Calculated properties

Q: What does optB86b-vdW give for Au₂In₄Ni (space group R-3m)?
A: The density of states within about 0.2 eV of the Fermi level is 0.419 states/eV per atom.

Q: What does HSE06 give for HfN₂Zn (space group I-42d)?
A: The calculated smallest direct gap is 3.810 eV.